First-principles data

F–Sn pair (3-fold coordinated F) in 5-nm-thick HfO2 on top of 2.6-nm-thick SiO2 by r2SCAN (Freysoldt) -> binding energy (BE) 0.0293 eV, memory window (MW) 4.02 V, log₁₀(t_ret/s) 1.70, log10 of the erase time in seconds -3.53